DFT results

Crystal, Space group, System, Method, Result
Be5P4F10, P-4m2, element: P, "an NMR calculation (GIPAW in r2SCAN-L, calibrated on measured shifts)", shift of ³¹P -512 ppm
Ag3Ge2Si3P6, I-43m, "temperature: 900, bands: hse06, carriers: electrons, doping: 19", strained cells' stresses (r2SCAN+rVV10), "longitudinal modulus, as AMSET was given it 144 GPa"
CuNbZr, P4/nmm, spin-orbit: if heavy, isotropic Eliashberg theory in r2SCAN, superconducting temperature by isotropic Eliashberg theory 4.6 K
Hf6Sc8ZnN15, R3m, -, r2SCAN, shear modulus 157 GPa; Young's modulus 382 GPa